A two-dimensional crystal of TaMoS2Se2 was studied in DFT (r2SCAN), where its calculated band-gap energy equals 0.00 eV. Within DFT (PBEsol), BaCuZn2 (Cmcm) (+2% biaxial strain in the (100) plane) is found to have a calculated band-gap energy of 0.00 eV. Fe5Ni7 (C2/m) was studied in DFT (PBEsol), where its calculated band-gap energy equals 0.00 eV. Pt3TiTeSe7 (Cm) (+1.6% biaxial strain in the (001) plane, other dimensions held) was studied in DFT (LDA), where its calculated band-gap energy equals 0.00 eV. PtAuSe2 (P2/m) was studied in hybrid DFT (HSE06), where its calculated band-gap energy equals 0.00 eV. Al2S2Se (I41md) was studied in DFT (LDA), where its calculated band-gap energy equals 2.61 eV. Within DFT (r2SCAN), Sr8RuIrO12 (R-3) (remark: doubtful: the gap is so narrow that the bands may be crossed or inverted) is found to have a calculated band-gap energy of 0.10 eV. Within BEEF-vdW, InSbTe4 (P-1) is found to have a calculated band-gap energy of 0.00 eV. SrFeN2 (Cmce) was studied in PBEsol+DMFT, where its calculated band-gap energy equals 0.00 eV. Ta3Nb2C5 (Immm) was studied in hybrid DFT (HSE06), where its calculated band-gap energy equals 0.00 eV. Y2W (I4/mmm) was studied in hybrid DFT (HSE06), where its calculated band-gap energy equals 0.00 eV. Cs2NaLi2Br5 (P-1) was studied in hybrid DFT (HSE06), where its calculated band-gap energy equals 5.41 eV. Within GW (G₀W₀@PBE), cinnabar (HgS) (P3_221) is found to have a calculated band-gap energy of 2.25 eV. Experiment gives it a band gap of 2.0 eV (red form). Within PBEsol+D3(BJ), GaBP2 (P-4m2) (remark: doubtful: the gap is so narrow that the bands may be crossed or inverted) is found to have a calculated band-gap energy of 0.10 eV. Within DFT (PBEsol), CoNiAgSb4 (C2/m) (-1% biaxial strain in the (010) plane) is found to have a calculated band-gap energy of 0.00 eV. Hf3TiIr6 (Amm2) was studied in PBEsol+DMFT, where its calculated band-gap energy equals 0.00 eV.